Computed values

At the r2SCAN meta-GGA level, Pd7Ge (Fm-3m) shows a density of states within about 0.2 eV of the Fermi level of 1.238 states/eV per atom, a shear modulus (Hill average) of 40.33 GPa, a Young's modulus (Hill average) of 112.7 GPa, an elastic constant C11 of 212.1 GPa, an elastic constant C12 of 169.8 GPa and an elastic constant C44 of 62.02 GPa.

According to DFT (PBEsol), vanadium monoselenide (No. 194) (remark: not the ground state) has a density of states within about 0.2 eV of the Fermi level of 0.977 states/eV per atom, a mean Fermi velocity of 2.249 10⁵ m/s, a spin polarisation near the Fermi level of 44.27 % and a largest spin moment on one atom of 1.723 μB.

At the SCAN level, Mg2La3Sn (No. 65) (uniaxial strain ∥ [010]: +2.4%) shows a density of states within about 0.2 eV of the Fermi level of 0.907 states/eV per atom.

At the PBEsol+D3(BJ) level, In2Au2Sn (P3m1) (remark: doubtful) shows a density of states within about 0.2 eV of the Fermi level of 0.450 states/eV per atom.